How well do first-principles methods describe turquoise (CuAl6(PO4)4(OH)8·4H2O)?

### Density
| source | value | notes |
|---|---|---|
| r2SCAN+U | 2.95 g/cm³ | calculated |
| r2SCAN | 2.95 g/cm³ | calculated |
| expt. | 2.927 g/cm³ | turquoise, X-ray density |
| expt. | 2.9 g/cm³ | turquoise, triclinic, calculated from X-ray cell |
| expt. | 2.8 g/cm³ | turquoise, specific gravity |
| expt. | 2.91 g/cm³ | turquoise, calculated from X-ray cell |